Simulation summary

Compound	Symmetry	System	Theory	Result
CdSnSSe	Amm2, #38	at 6 gigapascals	r2SCAN	cell length a 3.993 Å; unit-cell edge length b 3.847 Å; lattice constant c 11.41 Å; density 6.483 g/cm^3; nearest-neighbor distance averaged over all atoms 2.683 Å; Cd-site bond length averaged over the 5 nearest neighbours 2.738 Å
HfMoS4	P-6m2	-	rev-vdW-DF2	min. optical phonon freq. at Γ (imag. as negative) 23.76 cm-1